tetragonal Sr₂IrZn₃Sn₄ (P4̄m2) was studied in r2SCAN, where its Fermi-level density of states g(E_F) in the presence of SOC equals 0.45 per eV per atom. hexagonal Ta₄ZnGeC₂ (P6̄m2) was studied in r2SCAN, where its Fermi-level density of states g(E_F) in the presence of SOC equals 0.39 per eV per atom. monoclinic ThRuGa₂ (P2₁/m) was studied in r2SCAN, where its Fermi-level density of states g(E_F) in the presence of SOC equals 0.41 per eV per atom. Y3Ir3Si2 (Pnma) was studied in r2SCAN, where its Fermi-level density of states g(E_F) in the presence of SOC equals 0.51 per eV per atom and its spin-orbit-corrected cohesive energy E_coh equals 6.18 eV atom⁻¹. trigonal BiPd₂Se₃ (P3̄m1) was studied in r2SCAN, where its Fermi-level density of states g(E_F) in the presence of SOC equals 0.46 per eV per atom. Within r2SCAN, tetragonal LaAu₅Zn (I4̄m2) is found to have a Fermi-level density of states g(E_F) in the presence of SOC of 0.37 per eV per atom. monoclinic Cs₃Au₃Tl (C2/m) was studied in r2SCAN, where its Fermi-level density of states g(E_F) in the presence of SOC equals 0.25 per eV per atom. Within r2SCAN, monoclinic Ni₆RhPt₃ (P2₁/m) is found to have a Fermi-level density of states g(E_F) in the presence of SOC of 1.04 per eV per atom and a spin-orbit-corrected cohesive energy E_coh of 4.85 eV atom⁻¹. monoclinic TaVS₄ (P2/m) was studied in r2SCAN+rVV10, where its Fermi-level density of states g(E_F) in the presence of SOC equals 0.30 per eV per atom and its spin-orbit-corrected cohesive energy E_coh equals 5.31 eV atom⁻¹. Within r2SCAN, orthorhombic VFeIrPt (Pmmm) is found to have a Fermi-level density of states g(E_F) in the presence of SOC of 0.49 per eV per atom and a spin-orbit-corrected cohesive energy E_coh of 5.67 eV atom⁻¹. Within r2SCAN+rVV10, orthorhombic La₃RuSb (Pnma) is found to have a Fermi-level density of states g(E_F) in the presence of SOC of 0.62 per eV per atom. Within r2SCAN, hexagonal YAgPb (P6̄2m) is found to have a Fermi-level density of states g(E_F) in the presence of SOC of 0.14 per eV per atom.